Simulation summary

Experimentally, Ca3SiO5 (phase not stated) has a formation enthalpy of -2929.2 kJ/mol (single crystal, 298 K).
Task: estimate the LDA result for cubic tricalcium silicate (Ca3SiO5) in P-43m.
Answer: heat of formation -3.37 eV/atom